Simulation summary

When one HF molecule in low-density amorphous SiO2 (at one cell's bottleneck, in a ring of 9 Si and 9 O atoms, centred 2.56 Å from the nearest atom of the undisturbed glass, closest contact H to O 2.08 Å, at the transition state) is calculated with r2SCAN+rVV10 (remark: the glass is a bond-switching model; a lower path may be missing), the Bader charge of the molecule is -0.03 e, the bond length in the molecule is 0.937 Å, the largest displacement of an atom of the glass is 0.14 Å and the strain energy of the glass is 0.10 eV.
When one CO2 molecule in a-SiOCN containing 11 at.% H (Si40O40N18C10H14 cell) (at one cell's lowest site, centred 2.66 Å from the nearest atom of the undisturbed glass, closest contact O to H 2.09 Å, at rest) is calculated with r2SCAN+rVV10 (remark: the glass is a bond-switching model; for the intact gas, which may also react with the glass), the Bader charge of the molecule is -0.01 e, the longest bond length in the molecule is 1.171 Å, the largest displacement of an atom of the glass is 0.07 Å and the strain energy of the glass is 0.02 eV.
We ran r2SCAN+rVV10 on one H2O molecule in a-Si:H (10% H, H12Si108 cell) (at one cell's lowest site, centred 2.81 Å from the nearest atom of the undisturbed glass, closest contact H to Si 2.52 Å, at rest) (remark: a learned potential made the glass; for the intact gas, which may also react with the glass) and found that its Bader charge of the molecule is -0.07 e, its longest bond length in the molecule is 0.975 Å, its largest displacement of an atom of the glass is 0.11 Å and its strain energy of the glass is 0.04 eV.
We ran r2SCAN+rVV10 on one N2 molecule in amorphous Si4O5N2 (at one cell's lowest site, centred 2.74 Å from the nearest atom of the undisturbed glass, closest contact N to O 2.71 Å, at rest) (remark: a learned potential made the glass) and found that its Bader charge of the molecule is -0.01 e, its bond length in the molecule is 1.112 Å, its largest displacement of an atom of the glass is 0.11 Å and its strain energy of the glass is 0.04 eV.
We ran r2SCAN+rVV10 on one H2 molecule in amorphous phase of InGaZnO4 (at one cell's lowest site, centred 2.5 Å from the nearest atom of the undisturbed glass, closest contact H to O 2.20 Å, at rest) (remark: a learned potential made the glass; for the intact gas, which may also react with the glass) and found that its Bader charge of the molecule is -0.01 e, its bond length in the molecule is 0.757 Å, its largest displacement of an atom of the glass is 0.07 Å and its strain energy of the glass is 0.02 eV.